Computed values

Al2GaPO7 (space group No. 8); LDA (VWN) (remark: doubtful: it includes the strain energy of another functional's geometry); E_mix (ref. Al3PO7 and Ga3PO7, both R3m): 1.955 meV atom⁻¹